Simulation summary

crystal; space group; theory; calculated band gap E_g [eV]
triclinic CaH4P2O8; P-1, no. 2; DFT-HSE06; 7.72